CdSiN2 in Pna21; r²SCAN+rVV10; modulus of elasticity in shear: 96 GPa; modulus of elasticity: 248 GPa
ScTiP in Pnma; r²SCAN; volume per atom: 16.7 Å3/atom
MnWO4 in P2/c; r²SCAN+rVV10; surface energy γ of the lowest-energy face in its most stable termination: 0.73 J/m^2
W<sub>3</sub>Al<sub>4</sub>Ge<sub>2</sub> in No. 5; r²SCAN; formation energy: -0.09 eV atom⁻¹